DFT results

Compound; Space group; Case; Theory; Remark; Surface energy [J/m²]; expt.
tetragonal TiCoCuAl (110) surface; P4mm, tetragonal; t_film = 5.9 Å; RPBE; -; 1.66; -
trigonal AuAg2 (10-11) surface; P-3m1, trigonal; t_film = 4.8 Å; PBEsol; -; 1.20; -
CuGaSeTe; Cc; (010) surface, 12.5 Å film; RPBE; doubtful: it includes the strain energy of another functional's geometry; 0.23; -
InGaNAs; P3m1; (11-20) surface, 3.8 Å film; MACE-MPA-0 (machine-learned potential); -; 0.41; -
tetragonal lutetium niobate (110) surface; I4_1/amd, tetragonal; t_film = 7.6 Å; PBE; doubtful: it includes the strain energy of another functional's geometry; 0.79; -
rocksalt scandium phosphide (001) surface; -; t_film = 10.6 Å; LDA; doubtful: it includes the strain energy of another functional's geometry; 1.02; -
rhombohedral CoFe (11-20) surface; R-3m, rhombohedral; t_film = 6.3 Å; PBE; -; 2.38; -
tetragonal CoZrP2 (100) surface; P4/nmm, tetragonal; t_film = 5.4 Å; PET-OMat-S (machine-learned potential); -; 1.58; -
α-titanium monoxide (010) surface; -; t_film = 4.1 Å; LDA; -; 1.46; -
hcp Co; P63/mmc; (0001) surface, 5.9 Å film; PBEsol; -; 2.57; Co (β (HCP), P63/mmc): mean surface energy = 2.1 J/m²
monoclinic TaNbAl6 (010) surface; C2/m, monoclinic; t_film = 3.8 Å; PBEsol; -; 2.20; -
monoclinic TiNbSiGe (010) surface; Cm, monoclinic; t_film = 5.4 Å; PET-OMat-S (machine-learned potential); -; 1.35; -
AlN; F-43m; (110) surface, 6.2 Å film; PBE; -; 2.20; -
PtNiSi2; Pmn21; (100) surface, 6.9 Å film; PET-OMat-S (machine-learned potential); -; 1.50; -
tetragonal ZrTi4N5 (001) surface; I4/m, tetragonal; t_film = 6.5 Å; PBE; -; 1.20; -
rhombohedral B2NP (11-20) surface; R3m, rhombohedral; t_film = 8.7 Å; PBEsol; -; 0.62; -
tetragonal YNbPd (110) surface; I4mm, tetragonal; t_film = 4.6 Å; PBE; doubtful: it includes the strain energy of another functional's geometry; 1.29; -
alpha-LiFeO2-type lithium indium oxide (001) surface; -; t_film = 7.0 Å; SevenNet-l3i5 (machine-learned potential); -; 0.75; -
monoclinic MnFe6 (001) surface; C2/m, monoclinic; t_film = 11.3 Å; MEAM (force field); -; 2.30; -
zincblende magnesium selenide (110) surface; F-43m, cubic; t_film = 8.4 Å; rSCAN; -; 0.52; -
orthorhombic AlGaP2 (001) surface; Pmmn, orthorhombic; t_film = 7.2 Å; PET-OMAD-S (machine-learned potential); -; 0.71; -
hexagonal molybdenum mononitride (11-20) surface; P6_3/mmc, hexagonal; t_film = 4.2 Å; LDA; doubtful: it includes the strain energy of another functional's geometry; 3.01; -
tetragonal ScAuGe (100) surface; P4/nmm, tetragonal; t_film = 7.1 Å; PBE; -; 0.79; -
beta-Sn3N4; P63/m; (0001) surface, 8.6 Å film; PET-OMat-S (machine-learned potential); -; 1.52; -